Computed values

With r2SCAN meta-GGA, we obtain for Ca3SeC3 [P-6m2] a formation energy of -0.82 eV/atom.
With HSE06 hybrid DFT, we obtain for Sn3InN [Pm-3m] a theoretical band gap of 0.00 eV.